[r2SCAN meta-GGA] Rb₂Ba₂Mg₇Ga₄F₂₄ (110) surface (Fd-3m): surface formation energy = 0.56 J/m^2